{"formula": "monoclinic Zn2V2O7(021) on top of cubic Cu3VS4(110)", "xc": "r2SCAN+rVV10", "interfacial work of separation [J/m^2]": 0.668, "minimum atom–atom distance between film and substrate [Å]": 1.85, "interface dipole potential [eV]": 1.05}
{"formula": "Fm-3m Rh(100) on I-42m Cu2CdGeTe4(001)", "xc": "r2SCAN+rVV10", "remark": "this method failed a lab check: work of separation", "interfacial work of separation [J/m^2]": 2.85}
{"formula": "rhombohedral Ba2PCl(10-14)/cubic PbSe(110) heterostructure", "xc": "r2SCAN+rVV10 with HSE06 band edges", "valence band offset E_v(film) − E_v(substrate) [eV]": -0.488, "conduction band offset E_c(film) − E_c(substrate) [eV]": 1.02}
{"formula": "Pm-3m LaCd(100) on F-43m ScPdSb(100), fit 2", "xc": "r2SCAN+rVV10", "remark": "this method failed a lab check: work of separation", "interfacial work of separation [J/m^2]": 2.04}